Formula & Space group & Case & Functional & Four-phonon scattering fraction for heat-carrying modes at 300 K from the Boltzmann transport equation with r2SCAN [%] & Thermal-conductivity-weighted median phonon mean free path at 300 K from r2SCAN BTE calculations [nm] \\
\hline
TiOSe & I4/m & temperature: 300 & r2SCAN+rVV10 & 12.0 & 19.5 \\
WZnN2 & P6_3mc, No. 186 & temperature: 300 & r2SCAN & 9.5 & 45.0 \\